Simulation summary

Te₂O₃F₂ (space group #2), uniaxial strain ∥ [100]: +3.6%, transverse dimensions constant by HSE06+D3(BJ) → lowest photon energy hν with α ≥ 10 μm⁻¹ 4.981 eV, 589 nm reflectivity 11.28 %, n(589 nm) 2.011, imaginary refractive index (589 nm) 0.000, n(193 nm) 2.152, imaginary refractive index (193 nm) 1.113
CrPt₉Ag₂ (space group #123) by PBEsol+DMFT → largest screened d-shell local moment in the paramagnetic phase 3.381 Bohr magnetons, largest instantaneous d-shell magnetic moment 3.649 Bohr magnetons
ZnTiO3 (space group R32) by PBEsol → volume per atom 10 Å³/atom
KBaAs (space group F-43m) by PET-MAD-S 1.6+D3(BJ) (machine-learned potential) → polycrystalline P-wave velocity 3.294 km s⁻¹, aggregate shear-wave velocity VS 1.747 km s⁻¹, elastic Debye temperature θD 171.6 K
Ru₅Mo₃ (space group #123), keeping the W₅Mo₃ lattice by SevenNet-l3i5 (machine-learned potential) → elastic constant C44 47.61 GPa, Hill-averaged Poisson ratio 0.394, polycrystalline P-wave velocity 4.582 km s⁻¹, aggregate shear-wave velocity VS 1.919 km s⁻¹, elastic Debye temperature θD 256.1 K
Cs3RhCl6 (space group R-3) by evGW@r2SCAN → calculated min. direct gap 5.391 eV
Cu₂CdSnTe₄ (space group #25) by PET-MAD-S 1.6 (machine-learned potential) → lowest optical phonon frequency at Γ (imaginary shown as negative) 38.33 cm-1
La₂NiPtO₆ (space group #12), spiral magnetic structure, 120° turn angle by LDA+U → magnetic moment per atom 0.0 μB/atom